Simulation summary

compound; system; functional; remark; result
InGaZnO4 (amorphous, low density, 5.53 g/cm³); "O atom (bonded to 1 Ga and 3 Zn; 3.66 Å from the defect) at an O vacancy holding two H (charge 0; as two H on metals; the missing O was bonded to 1 Ga and 2 Zn; nearest metals Zn at 1.7 Å, Ga at 2.2 Å, Zn at 2.6 Å, Zn at 3.3 Å and Ga at 3.7 Å)"; LAK on r²SCAN geometries; "such values missed their lab check; a learned potential made the glass; includes a lasting rearrangement of the glass"; ¹⁷O C_Q 2.01 MHz
a-In–Ga–Zn–O with cation ratio In:Ga:Zn = 3:1:2; O atom (bonded to 2 In and 1 Zn at 1.90 to 2.05 Å), quenched structure 5, no defects; DFT (r2SCAN); "such values missed their lab check; a learned potential made the glass"; "¹⁷O C_Q 5.64 MHz; electric field gradient asymmetry parameter 0.17"
a-In–Ga–Zn–O with cation ratio In:Ga:Zn = 3:1:1; "O atom (bonded to 3 In and 1 Ga; 3.86 Å from the defect) at an O vacancy holding two H (charge +2; as one H on metal and a hydroxyl; the missing O was bonded to 3 In; nearest metals In at 1.8 Å, In at 2.5 Å, In at 2.7 Å, Zn at 3.3 Å and In at 3.5 Å)"; HSE06 on r²SCAN geometries; "such values missed their lab check; a learned potential made the glass"; ¹⁷O C_Q 2.32 MHz
a-In–Ga–Zn–O with cation ratio In:Ga:Zn = 1:1:2; O atom (bonded to 2 In, 1 Ga and 1 Zn at 1.85 to 2.47 Å), quenched structure 3, no defects; DFT (r2SCAN); "such values missed their lab check; a learned potential made the glass"; "¹⁷O C_Q 1.27 MHz; electric field gradient asymmetry parameter 0.61"
amorphous In-Zn-O with In:Zn = 1:5; O atom (bonded to 1 In and 3 Zn at 2.03 to 2.21 Å), quenched structure 2, no defects; r²SCAN with semicore states; "such values missed their lab check; a learned potential made the glass"; ¹⁷O C_Q -2.06 MHz